Simulation summary

TaNbV2C3 (tantalum niobium vanadium carbide) (R3m) by WC (remark: doubtful: it includes the strain energy of another functional's geometry) → E_form -0.54 eV per atom
TlF (P4/nmm), at 1 GPa by rVV10 (remark: without LO-TO splitting) → highest optical phonon frequency at Γ 204 cm⁻¹
Sr2Sb2O2S3 (C2/m), +2.4% (001) biaxial strain, out-of-plane dimension fixed by PBEsol (remark: without LO-TO splitting) → highest optical phonon frequency at Γ 614 cm⁻¹
MgZn4SeTe4 (R3m), under an applied pressure of 1 GPa by r2SCAN → atomic volume 27.8 Å^3/atom